First-principles data

Task: estimate the r2SCAN+rVV10 result for ordered Sn0.5Ge0.5O (Pc).
Answer: shortest bond length from Ge to its first coordination sphere 1.886 Å and longest Ge–neighbour distance in the first coordination sphere 1.937 Å

Q: What does r2SCAN meta-GGA give for La3Ru2Ge3 (C2/m)?
A: The shortest bond length from Ge to its first coordination sphere is 2.425 Å and the longest Ge–neighbour distance in the first coordination sphere is 3.744 Å.

Task: estimate the r2SCAN meta-GGA result for ordered TiGe0.4Si0.6 (P2/m).
Answer: shortest bond length from Ge to its first coordination sphere 2.734 Å and longest Ge–neighbour distance in the first coordination sphere 2.863 Å

Q: What does r2SCAN meta-GGA give for Sr2Ge3Se8 (C2/m)?
A: The shortest bond length from Ge to its first coordination sphere is 2.534 Å and the longest Ge–neighbour distance in the first coordination sphere is 2.682 Å.